Compound	Symmetry	System	Theory	Remark	Result
WN	Pm-3m	Fe on W's site	DFT (r2SCAN)	-	QTAIM atomic charge q(Fe) 0.97 e; local magnetic moment on Fe 2.94 μ_B; relaxation volume -2.4 Å³; minimum Fe-N distance 2.05 angstrom
reaction of the In2O3 model cluster In(OH)2(H2O)-OIn(OH)2(H2O) with two molecules of HF in water that breaks the In–O bond	-	pathway with the new ligand coordinating to the metal first, 3 additional explicit waters, preformed etchant complex at 1 mol/L	ωB97M-V/C-PCM//B3LYP-D4	this method missed its lab check; includes the metal's uptake of water; the metal may hold too few waters; forms with a further bridge, which can be much lower, were left out	G(product complex) − G(separated reactants) at 25 °C -126.5 kJ mol⁻¹
the CsCl-type IrAl(110) / 4 atomic planes of rock-salt TiN(001) / CsCl-type IrAl(110) junction	-	listed from the bottom up, matched at 7:10:7 surface cells, strained by up to 0.6%, each crystal's close-packed rows turned from the last one's by 9° then 9°	RPBE	the same calculation in r2SCAN missed its lab check; an idealized interface	W_a, TiN/overlying IrAl interface 0.94 J/m²
ClF3 on GaN(0001) terminated by a 3:1 mix of OH and H2O on the top Ga atoms	-	coverage 0.95 per nm², reacted: split into OFCl (with O from the surface, unbound) and 2 × F (on Ga), 2 Cl-F bonds opened	HSE06-D3//r²SCAN+rVV10	not checked against measurements; the slab has an unscreened polarization field; the surface is metastable, as it has a lower form; other products may be lower	adsorption energy of the reacted state relative to the gas-phase molecule (negative if exothermic) -2.42 eV
clean (100) facet of TiN	-	ordered monolayer of the carboxylic acid C19H38O2 (R-COOH → RCOO* + ½ H2, R = octadecyl), Γ = 4.48 molecules nm⁻², 2/cell	r²SCAN+rVV10 on rev-vdW-DF2 geometries	this kind of calculation missed its lab check; such changes were mostly too negative	work function shift ΔΦ on coating 0.19 eV
fluorine-terminated m-HfO2(-111) with a F surface density of 18.3 nm⁻²	-	top Hf atom (originally bonded to 6 F; already out on the surface, 6.3 Å from its lattice site) carrying 2 tfac (the surface has 2 F fewer; tfac = trifluoroacetylacetonate), reconstructed surface, 1.31 nm² cell	r²SCAN+rVV10	crowded by its periodic images; the surface has many rebuilt forms, and lower ones may exist; the surface is metastable, as it has a lower form	Bader charge of the Hf atom 2.84 e; net Bader charge of all ligands -1.18 e; outward atomic displacement of Hf -0.07 angstrom; minimum bond length of the Hf atom to the surface 2.09 angstrom; number of remaining Hf–surface bonds 3
the reaction Al(CH3)F* → AlF* + CH3* on Pt(111)	-	-	harmonic transition-state theory on optB88-vdW//rev-vdW-DF2	the same calculation in rev-vdW-DF2 missed its lab check on barriers	log10 k_b (s⁻¹ per site, unit coverages) at 300 °C 8.7
rhombohedral LAO	-	substitutional vanadium impurity at the Al site, ground-state configuration in each charge state	hybrid DFT (HSE06)	rough, as the host's stress is far from linear; the supercell may bias an open shell's anisotropy; a doubtful electronic state; not checked against measurements	formation energy relative to the unstrained crystal at -1.5% hydrostatic volume strain, defect charge 0 121 meV; formation energy relative to the unstrained crystal at +1.5% hydrostatic volume strain, defect charge 0 -116 meV; change in defect formation energy at +2% biaxial strain in the (001) plane for charge state 0 -284 meV; formation energy at -1% strain under [100] uniaxial stress relative to the unstrained crystal, charge state 0, energetically most favourable orientation 14 meV; formation energy at +1% strain under [100] uniaxial stress relative to the unstrained crystal, charge state 0, energetically most favourable orientation -45 meV
β-Ga2O3 (C2/m) containing Ce_Ga defects at 6.3×10²⁰ cm⁻³ (1.67% of all Ga sites)	-	periodically repeated neutral dopants, site with 6 O neighbors, r2SCAN lattice constants of the pristine host, no SOC	LAK on r²SCAN geometries	not checked against measurements; dopant states pin the Fermi level, so the carrier count is an estimate	scattering potential of the dopant for conduction electrons (product of cell volume and r.m.s. matrix element, wave vector change 0.56 Å⁻¹, 0.92 eV from the band edge) 28 eV Å³
rutile TiO2	P42/mnm	Tc on Ti's site, net spin 1 μB at charge +2 and 2 μB at charge +1	DD-r²SCAN	depends on the cell's size; the host also self-traps holes; such barriers missed their lab check, and real ones can be far lower	classical barrier for hole capture at charge state +1 (configuration-coordinate diagram) 0.10 eV; activation barrier for capture of a hole at charge +1, Marcus model 0.07 eV
wurtzite aluminum nitride	-	Mg–Ga complex (Mg_{Al}–Ga_{Al}), charge 0, spin 1/2, about Cs symmetry, nucleus: N with 3 Al at 1.84 to 1.88 Å and 1 Mg at 1.99 Å, 3.31 Å from the atom with the most spin, mean of 2 alike	r²SCAN on HSE06 geometries	the sign means little, as η is near 1	C_Q(¹⁴N) 0.55 MHz
gallium phosphide	F-43m, No. 216	(111) cleavage, cleavage between adjacent Ga and P planes spaced 2.36 Å apart	DFT (r2SCAN)	on a k-mesh that may miss the band edges	calculated band gap at a rigid opening of 1.4 Å 0.00 eV; calculated band gap at a rigid opening of 1.9 Å 0.00 eV; calculated band gap at a rigid opening of 2.6 Å 0.00 eV; calculated band gap at a rigid opening of 3.6 Å 0.00 eV
perovskite SrTiO3 with 2 Ca for Sr and 2 Zr for Ti in 8 formula units	-	one quasi-random cell, stress-free, space group P1, pseudocubic axes a ≤ b ≤ c	PBEsol on r²SCAN+rVV10 geometries	not checked against measurements	average BEC of O along a -3.01 e; mean Born effective charge Z*_bb of O -3.01 e; mean oxygen Born dynamical charge along c -2.82 e
Pt2Si	I4/mmm	free-standing 0.41 nm thick (112) film, 2 atomic layers	PBEsol + non-self-consistent spin-orbit coupling on rescaled r²SCAN geometries	-	Fermi-level DOS per atom 0.429 states/(eV atom)
reaction Ru(Me-amd)2(CO)2* → Ru(CH3NC(CH3)NCH2)(Me-amd)(CO)2* + H* on Ru(10-15) precovered with 5.9 Al per nm²	-	1.69 nm² cell, Me-amd: N,N'-dimethylacetamidinate	optB88-vdW//rev-vdW-DF2	the same calculation in rev-vdW-DF2 missed its lab check on clean surfaces' barriers	E_TS − E_IS, with the adsorbed reactant as initial state 0.83 eV; E_a,app (from the gas-phase reactant) -3.43 eV
interstitial H near the interface of Si2N2O on Si(001)	-	0.1 Å into the amorphous Si2N2O from interface 2, bonded to 1 N at charge +1, bonded to 1 Si at charge -1	TASK	one site in one model; its depth differs with its charge; the same calculation in HSE06 missed its lab check	U_eff (q = 0) -1.06 eV
clean monoclinic HfO2(-111)	-	reaction SiH2(NEt2)2 → SiH2(NEt2)* + NEt2* (dissociative adsorption), 1.31 nm² surface cell	RPBE//r²SCAN+rVV10	not checked against measurements	adsorption energy before reaction, E(adsorbed) − E(separated) 1.11 eV; E(product) − E(separated reactants) 0.89 eV; reaction energy at the most stable site found, from separated reactants to product 0.17 eV
SiH3N(CH3)2* on iPr-amd-precovered Si-terminated CoSi2(111) (1.3 iPr-amd per nm²)	-	1.49 nm² cell, iPr-amd: N,N'-diisopropylacetamidinate	optB88-vdW//rev-vdW-DF2	the same calculation in rev-vdW-DF2 missed its lab check on clean surfaces; it may split as it lands; the clean surface's cell may differ in width	coverage-induced change in adsorption energy from the clean surface (positive if weaker) 0.68 eV
silver	Fm-3m, No. 225	Os diffusion via vacancies, on the Ag sublattice, in a pair with one Ag vacancy	PBEsol on r²SCAN geometries	not checked against measurements	migration barrier in all three dimensions 1.68 eV; highest transition-state energy among the impurity hops, referenced to the ground-state impurity–vacancy complex 1.68 eV; vacancy–solute binding energy, positive for attraction 0.03 eV
a-InGaZnO (In:Ga:Zn = 1:1:2)	-	O atom (bonded to 1 Ga and 2 Zn; 3.37 Å from the defect) at interstitial H (charge -1; as H on metal; nearest metals Zn at 1.6 Å, Zn at 1.9 Å, Ga at 2.5 Å, Zn at 2.6 Å and Ga at 3.0 Å)	HSE06 on r²SCAN geometries	such values missed their lab check; a learned potential made the glass; usually not the lowest form at this charge	C_Q (e²qQ/h) of ¹⁷O 5.39 MHz
zinc-blende GaAs	F-43m	As on Ga's site next to Mg on Ga's site, in its lowest form at each charge	hybrid DFT (HSE06)	-	thermodynamic transition level ε(+1/0) relative to the valence band maximum at a hydrostatic volumetric strain of -1.5% 0.729 eV; thermodynamic transition level ε(+1/0) relative to the valence band maximum at a hydrostatic volumetric strain of +1.5% 0.693 eV; charge transition level ε(+1/0) relative to the VBM at -2% biaxial strain in the (001) plane, most favorable defect orientation 0.653 eV; charge transition level ε(+1/0) relative to the VBM at +2% biaxial strain in the (001) plane, most favorable defect orientation 0.547 eV; ε(+1/0) − E_VBM for the lowest-energy orientation under [110] uniaxial stress at -1% strain 0.648 eV; ε(+1/0) − E_VBM for the lowest-energy orientation under [110] uniaxial stress at +1% strain 0.657 eV
MoO2Cl2 adsorbed on Si-terminated tetragonal MoSi2(112) precovered with 7.3 H per nm²	-	1.24 nm² cell	RPBE//rev-vdW-DF2	the same calculation in rev-vdW-DF2 missed its lab check on clean surfaces; the surface itself rearranges; the layer rearranges into a higher form than its reference, and a lower one may exist; an adsorbed state may be short-lived; it may split as it lands	E_ad (negative = bound) -0.98 eV; coverage-induced change in adsorption energy from the clean surface (positive if weaker) 0.41 eV
a-InGaZnO (In:Ga:Zn = 2:3:1)	-	Ga atom (bonded to 4 O; 3.39 Å from the defect) at an O vacancy holding one H (charge -1; as H on metal; the missing O was bonded to 2 In, 1 Ga and 1 Zn; nearest metals In at 1.7 Å, Zn at 2.2 Å, Ga at 2.3 Å, In at 3.1 Å and Ga at 3.4 Å)	LAK on r²SCAN geometries	such values missed their lab check; a learned potential made the glass; it may ionize in a larger cell; metals trap two of the electrons, and in HSE06 such forms are almost never as stable as charge +1	⁷¹Ga NMR quadrupolar coupling parameter C_Q 10.1 MHz
amorphous Ga-Zn-O with Ga:Zn = 1:1	-	O atom (bonded to 4 Zn; 3.43 Å from the defect) at an O vacancy with one H 2.8 Å away (charge -1; as H on metal; the missing O was bonded to 2 Ga and 1 Zn; the metals nearest to the vacant site are Ga at 1.5 Å, Zn at 1.9 Å, Ga at 2.1 Å, Zn at 3.3 Å and Ga at 3.4 Å)	LAK on r²SCAN geometries	such values missed their lab check; a learned potential made the glass; metals trap two of the electrons	C_Q (e²qQ/h) of ¹⁷O 1.90 MHz
amorphous In-Zn oxide (In:Zn = 1:5)	-	Zn atom (bonded to 4 O at 1.96 to 2.04 Å) (the higher in coupling of 2 such), defect-free, quenched sample 3	DFT (r2SCAN)	such values missed their lab check; a learned potential made the glass	⁶⁷Zn quadrupolar coupling constant C_Q 17.1 MHz; EFG asymmetry parameter η 0.78
HfSiO4	I41/amd	B on Si's site next to Ti on Hf's site, in its lowest form at each charge	hybrid DFT (HSE06)	the pair may not be bound; the supercell may bias an open shell's anisotropy; not checked against measurements	change in formation energy per unit tensile biaxial strain in the (001) plane for charge state -3 with the Fermi level at the valence band maximum -36 meV/%; dE_f/dε for uniaxial stress ∥ [100] (ε > 0 in tension, q = -3, E_F = E_VBM, min. over orientations) -38 meV/%; strain coefficient of the formation energy (tension positive) for uniaxial loading along [100] with free lateral relaxation, most positive over orientations, charge -3, Fermi level at E_V 4 meV/%
bare Cu(110)	-	ordered monolayer of the amine C8H19N (R-NH2 → RNH2*, R = octyl)	r²SCAN+rVV10 on rev-vdW-DF2 geometries	this kind of calculation missed its lab check	most stable coverage by energy per molecule (among 3.72, 4.46 and 5.58) 3.72 molecules/nm²
Rh(111) (clean surface)	-	ordered monolayer of the sulfonic acid C18H38O3S (R-SO3H → RSO3* + ½ H2, R = octadecyl)	r²SCAN+rVV10 on rev-vdW-DF2 geometries	this kind of calculation missed its lab check	most stable coverage by energy per molecule (among 3.22, 4.02 and 4.6) 4.02 molecules/nm²
m-Hf0.5Zr0.5O2 (P21/c)	-	polar-phase (011) in-plane lattice, ε_∥ = +2%, this phase in its lowest-energy epitaxial orientation, single quasirandom Hf16Zr16O64 supercell	HSE06 on r²SCAN+rVV10 geometries	not checked against measurements	energy relative to the polar orthorhombic Pca2_1 film 38.0 meV per formula unit
near-interface H interstitial at Al2SiO5 on GaN(0001)	-	N-face (000-1) GaN against Al2SiO5, interface 2, 5.1 Å into the GaN, neighbours 1 N (charge +1) or 3 Ga (charge -1)	hybrid DFT (HSE06)	one site in one model; this method missed its lab check	U_eff (q = 0) -2.44 eV
β-Si3N4(10-10) with 4.5 NH2 and 4.5 NH per nm², after adsorbing 1.5 HF per nm²	-	1.32 nm² cell	r²SCAN+rVV10	from a provisional projection	arithmetic mean of the F-Si ICOHP over added F atoms bonded to 1 Si -8.21 eV; mean fluorine–silicon bond order (ICOBI) for added fluorine bound to 1 Si 0.59
quartz (silica)	P3_221, No. 154	Cu–Sn complex (Cu_{i}–Sn_{Si}), charge 0, spin 1/2, about C1 symmetry, nucleus: Cu with 3 O at 1.97 to 2.05 Å, part of the defect, 3.0 Å from the atom with the most spin	hybrid DFT (HSE06)	transition-metal guests' couplings missed their lab check; this charge is never the stable one	⁶³Cu A-tensor eigenvalue with the smallest absolute value -12.5 MHz; middle-magnitude principal ⁶³Cu HFCC -20.5 MHz; largest-magnitude principal value of the ⁶³Cu hyperfine tensor -29.3 MHz; core-polarization contribution to the isotropic hyperfine coupling constant of ⁶³Cu -2.84 MHz